DFT results

clean Si(111)-2×2 with adatoms, band of the rock of GeH3 bonded to Si (2 modes per cell) at the reacting site after the step GeH4(g) → GeH3* + H* (at an adatom and the nearest rest atom (bare Si and bare Si)), 1.5 nm² supercell by r²SCAN+rVV10 (remark: not checked against measurements; this method's intensities are noisy on Si and Ge, and weak ones by twofold or more; the product may have lower forms) => out-of-plane IR intensity per cell 0.7 km/mol